Calculated properties

formula; space group; case; theory; remark; smallest-magnitude principal value of the ¹⁹F hyperfine tensor [MHz]; principal fluorine-19 hyperfine coupling of intermediate magnitude [MHz]; ¹⁹F principal hyperfine coupling constant (largest in magnitude) [MHz]; core-polarisation correction to a_iso(¹⁹F) [MHz]
wurtzite gallium nitride; P6₃mc; Ge substitutional on Ga complexed with an interstitial F atom (Ge_Ga–Fᵢ), charge +1, spin 1/2, about C1 symmetry, nucleus: F with 1 Ga at 1.87 Å, part of the defect, 2.15 Å from the atom with the most spin; HSE06; "this charge is never the stable one; in a test radical the isotropic part was over 25% off the all-electron value"; 192; 193; 590; -86.5